Q: What does rev-vdW-DF2 give for the reaction MoH2Cp2* → MoHCp2* + H* on Mo(111) (remark: this method puts whole depositions too far uphill; an adsorbate's ring lies on the surface, and has nearly left its metal)?
A: The reaction energy with each species adsorbed separately is 0.04 eV.

Q: What does RPBE//rev-vdW-DF2 give for the reaction Ru(C6H6)(chd)* + O* → Ru(chd)* + cyclo[CH(O)CHCHCHCHCH]* on Ru(10-11) (chd: 1,3-cyclohexadiene) (remark: this method puts whole depositions too far uphill; an adsorbate's ring lies on the surface, and has nearly left its metal)?
A: The reaction energy with each species adsorbed separately is -0.96 eV.

Task: estimate the rev-vdW-DF2 result for N atom transfer from adsorbed CHCHN to the Al-terminated Ni2Al3(10-11) surface, leaving C2H2* (remark: not checked against measurements).
Answer: reaction energy with each species adsorbed separately -1.10 eV

Q: What does rev-vdW-DF2//r²SCAN+rVV10 give for the ligand transfer F* + CCl4 → Cl* + CFCl3, which hands Cl to a top Al atom (originally bonded to 5 F) on α-AlF3(01-12) (CN = 5 site) (1.92 nm^2 surface supercell) (remark: not checked against measurements; the ligand ends on another atom)?
A: The overall reaction energy, separated reactants to separated products is 0.18 eV and the reaction energy of the product desorption step is 0.10 eV.

Q: What does RPBE//r²SCAN+rVV10 give for the ligand transfer F* + HCOOH → HCOO* + HF, which hands HCOO to a top Li atom (originally bonded to 5 F) on (100) LiF (1.18 nm^2 surface supercell) (remark: not checked against measurements; the ligand ends on another atom)?
A: The overall reaction energy, separated reactants to separated products is 0.84 eV.

Task: estimate the RPBE//rev-vdW-DF2 result for the elementary step CH3CCHCCH3* → CH3CCHCCH2* + H* on the Al/Cu-terminated θ-CuAl2(101) surface (remark: not checked against measurements; the surface itself rearranges).
Answer: reaction energy with each species adsorbed separately 0.18 eV

Task: estimate the r²SCAN+rVV10 result for the reaction Al-O + H2S → Al-SH + H-O of one molecule with one Al-O bond in a-LaAlO3 (one reaction site chosen for a low transition state: 1.73 Å bond, attacked Al 4-fold coordinated by O, leaving O linked to 2 Al and 1 La, making angles of 114° and 138° with the bond) (remark: this method missed its lab check on reaction energies; a learned potential made the glass; other bonds change too; the search is unsure in glasses with a metal; the attacked bond doesn't fully break; includes a lasting rearrangement of the glass).
Answer: ΔE_rxn (vs. free molecule + empty glass, negative = favourable) 0.21 eV

Q: What does optB88-vdW//rev-vdW-DF2 give for HCO* dissociating to CO* + H* on Al/Cu-terminated η2-CuAl(001) (b < c < a) (remark: not checked against measurements)?
A: The reaction energy with each species adsorbed separately is 0.70 eV.

Q: What does r²SCAN on r²SCAN+rVV10 geometries give for the reaction Si-O + H2S → Si-SH + H-O of one molecule with one Si-O bond in fluorosilicate glass (SiOF) with 7% F (modelled as Si36F8O68) (at one 1.63 Å bond picked for a low transition state, with the attacked Si bonded to 4 O, and the leaving O to 2 Si at an angle of 132° to the bond) (remark: the same calculation in r2SCAN+rVV10 missed its lab check on reaction energies; the glass is a bond-switching model)?
A: The ΔE_rxn (vs. free molecule + empty glass, negative = favourable) is 1.42 eV.

Task: estimate the optB88-vdW//rev-vdW-DF2 result for the elementary step SiH3Cl* → SiH2Cl* + H* on the Si termination of Mo3Si(110) at 7.4 nm⁻² Br precoverage (cell cross-section 1.35 nm^2) (remark: not checked against measurements).
Answer: reaction energy with each species adsorbed separately 0.67 eV

Q: What does r²SCAN+rVV10//rev-vdW-DF2 give for dissociation of adsorbed CHNH2 into adsorbed NH2 and CH on the Al-terminated (110) surface of D0₂₃ ZrAl3 (remark: not checked against measurements)?
A: The reaction energy with each species adsorbed separately is -1.93 eV.

Task: estimate the PBE0-D3(BJ) on r²SCAN+rVV10 geometries result for the reaction Si-O + HBr → Si-Br + H-O of one molecule with one Si-O bond in a-Hf2Si2O5N2 (representative site, bond length 1.68 Å, first shell of attacked Si: 2 O + 2 N, first shell of leaving O: 1 Si + 2 Hf at 92° and 127° to the bond) (remark: the same calculation in r2SCAN+rVV10 missed its lab check on reaction energies; a learned potential made the glass; other bonds change too; the search is unsure in glasses with a metal; the molecule falls apart with no barrier; the attacked bond doesn't fully break).
Answer: ΔE_rxn (vs. free molecule + empty glass, negative = favourable) 0.69 eV

Task: estimate the r²SCAN+rVV10 result for the etch step *TaO + *Cl → TaOCl(g) (the Ta is an adatom, and takes Cl from the terrace) on Ta(110) with 4.9 Cl per nm² on its terrace (1.23 nm² cell) (remark: not checked against measurements; other bonds change too).
Answer: ΔE_rxn (to adsorbed products) 0.03 eV

Q: What does optB88-vdW//rev-vdW-DF2 give for the dissociation of RhO(chd)* into RhO* and chd* on Rh(100) (chd: 1,3-cyclohexadiene) (remark: this method puts whole depositions too far uphill)?
A: The reaction energy with each species adsorbed separately is -0.04 eV.

Task: estimate the rev-vdW-DF2 result for the reaction Hf(N(CH3)2)2(Cp)* → Hf(N(CH3)2)2* + (Cp)* on Si-terminated HfSi(210) (axes b < c < a) (remark: this method puts whole depositions too far uphill).
Answer: reaction energy with each species adsorbed separately 0.79 eV

Task: estimate the RPBE//r²SCAN+rVV10 result for the etch step *PdF + *F → PdF2(g) (the Pd is an adatom, and takes F from the terrace) on Pd(111) with 3.8 F/nm² on the terrace (1.05 nm^2 surface supercell) (remark: not checked against measurements; its electronic state is in doubt).
Answer: ΔE_rxn (to adsorbed products) -0.88 eV and reaction energy to the most stable adsorbed product state found -0.93 eV

Task: estimate the HSE06-D3(BJ)//r²SCAN+rVV10 result for the reaction O-H* + Hf(NEtMe)4 → O-Hf(NEtMe)3* + HNEtMe (first ligand exchange) on a-Ta2O5 (4.7 OH/nm²) (slab area 1.27 nm² per cell) (remark: not checked against measurements; one patch of a glass that a learned potential made).
Answer: overall reaction energy ΔE (isolated reactants → isolated products) -2.52 eV, net energy change from isolated reactants to isolated products at the most favorable site examined -2.48 eV, reaction energy from isolated reactants to adsorbed products (before desorption) -3.28 eV and energy cost of releasing the product molecule from the surface into the gas phase 0.76 eV

Task: estimate the optB88-vdW//rev-vdW-DF2 result for the surface step Al(CH3)2(C5H5)* → Al(CH3)(C5H5)* + CH3* on RuAl(110), Al/Ru-terminated (remark: this method puts whole depositions too far uphill; an adsorbate's ring lies on the surface, and has nearly left its metal).
Answer: reaction energy with each species adsorbed separately 0.01 eV

Task: estimate the optB88-vdW//rev-vdW-DF2 result for *SiF2N(CH3)2 → *N(CH3)2 + *SiF2 on the Si-terminated (110) facet of Mo5Si3 (remark: not checked against measurements).
Answer: reaction energy with each species adsorbed separately -0.21 eV

Q: What does r²SCAN+rVV10//rev-vdW-DF2 give for the reaction NH2* + O* → NH* + OH* on Mo/Si-terminated tetragonal MoSi2(110) (remark: not checked against measurements)?
A: The reaction energy with each species adsorbed separately is 0.07 eV.

Q: What does optB88-vdW//rev-vdW-DF2 give for SiBrN(CH3)2* → SiN(CH3)2* + Br* on Si-terminated ZrSi2(021) (c < a < b) (remark: not checked against measurements)?
A: The reaction energy with each species adsorbed separately is -0.74 eV.

Task: estimate the rev-vdW-DF2 result for Si3H8(ads) → SiH3SiHSiH3(ads) + H(ads) on Si-terminated CoSi2(111), CO-precovered at 3.6 nm⁻² (cell cross-section 1.12 nm^2) (remark: not checked against measurements; an adsorbed state may be short-lived).
Answer: reaction energy with each species adsorbed separately -0.66 eV

Task: estimate the RPBE//rev-vdW-DF2 result for the splitting of surface-bound SiH2Cl2 into surface-bound SiHCl2 and H on the Ni/Si-terminated (111) face of NiSi already carrying 8.6 CO adsorbates per square nanometer (cell cross-section 1.16 nm^2) (remark: not checked against measurements; the surface itself rearranges; the layer rearranges into a higher form than its reference, and a lower one may exist).
Answer: reaction energy with each species adsorbed separately 0.27 eV

Q: What does rev-vdW-DF2 on r²SCAN+rVV10 geometries give for the reaction Si-N + H2S → Si-SH + H-N of one molecule with one Si-N bond in amorphous SiOCN with 11 at.% H (Si40O40N18C10H14 model) (lowest of all such bonds tested) (remark: the same calculation in r2SCAN+rVV10 missed its lab check on reaction energies; the glass is a bond-switching model)?
A: The ΔE_rxn (vs. free molecule + empty glass, negative = favourable) is -0.58 eV.